First-principles data

Task: estimate the LAK on r2SCAN geometries result for an O atom (bonded to 1 In, 1 Ga and 1 Zn; 3.84 Å from the defect) at interstitial H (charge +1; as a hydroxyl; nearest metals In at 2.5 Å, In at 2.7 Å, In at 2.7 Å, Zn at 2.7 Å and Ga at 2.7 Å) in a-InGaZnO₄ (cooling rate 3 K/ps) (remark: such values missed their lab check; a learned potential made the glass).
Answer: oxygen-17 quadrupolar coupling C_Q 4.94 MHz